GeSi₁₃ (space group #8) (uniaxial [010] strain of +1.6%, laterally clamped) was studied in r2SCAN, where its me* equals 0.27 mₑ.
Within PBEsol, Ga₃O₇V (space group #160) (remark: doubtful) is found to have a me* of 4.90 mₑ.
GePtS (space group #29) was studied in LDA, where its me* equals 0.22 mₑ.
In the lab, unstrained SnO2 (P42/mnm) shows an electron mass of 0.3 m_e (density-of-states). Within PBEsol, tetragonal rutile stannic oxide (-2.25% isotropic strain within the (100) plane) is found to have a me* of 0.21 mₑ.
Within MN12-SX, AuGaS₂ (space group #122) is found to have a me* of 0.12 mₑ.
potassium tetrathioarsenate (space group #217) (in the Rb₃AsS₄ lattice) was studied in r2SCAN+D3(BJ)-ATM, where its me* equals 0.94 mₑ.
Hg3Mg5S7Se (space group P3m1) was studied in r2SCAN, where its me* equals 0.19 mₑ.
Within PBEsol, AlGa₄InP₆ (space group #25) (remark: doubtful) is found to have a me* of 0.32 mₑ.